Simulation summary

When cleavage along a (111) plane doped with Ge at Si sites in Si (Fd-3m) (7.8 Ge nm⁻² = 1 Ge per 2D primitive cell, cell charge q = 0, layer spacing d = 2.36 Å at the cut, Ge-bearing surface relaxed after cleavage) is calculated with DFT (r2SCAN), the workfunction (of the face with Ge) is 4.53 eV.
When the reaction RhCl(PF3)2* → RhCl(PF3)* + PF3* on Rh(211) precovered with 7.9 O per nm² (1.78 nm² cell) is calculated with rev-vdW-DF2 (remark: this method missed its lab check on clean surfaces' barriers; the barrier may be far too high, as the path may not begin at the reactant's lowest pose; the layer rearranges into a higher form than its reference, and a lower one may exist), the ETS relative to the gas-phase reactant is -2.25 eV.